Calculated properties

| compound | symmetry | method | result |
|---|---|---|---|
| Y2Pd3CuGe4 | P-4m2, no. 115 | r2SCAN | absorption of a small sphere in water (400 to 700 nm) 23 μm²/μm³; absorption of a small sphere in water (700 to 1350 nm) 5.7 μm²/μm³ |
| CsMnPuF6 | P312, no. 149 | r2SCAN+U | energy of formation -3.42 eV/atom |